Calculated properties

According to HSEsol, the (110) surface of CrMnAl2 in P4mm (6.1 Å film) has an average DOS within approximately ±0.2 eV of the Fermi level of 0.252 states/eV per atom.
According to OFR2, ZrInSeS in R3m has an average DOS within approximately ±0.2 eV of the Fermi level of 0.497 states/eV per atom and an avg. Fermi velocity v$_{F}$ of 4.405 10⁵ m/s.